DFT results

At the hybrid DFT (HSE06) level, Mn4CuC2As (space group P-6m2) shows a magnetic moment per atom of 1.69 μB per atom.
According to r2SCAN+rVV10, Pb3ZrTiRuO9 (space group Amm2) has a magnetic moment per atom of 0.13 μB per atom.
According to DFT (r2SCAN), CaPr2Sc2O7 (space group I4/mmm) (on the lattice of SrPr2Sc2O7) has a magnetic moment per atom of 0.33 μB per atom.
At the SOGGA level, Mn2CuIn3 (space group P4/mmm) shows a magnetic moment per atom of 1.00 μB per atom.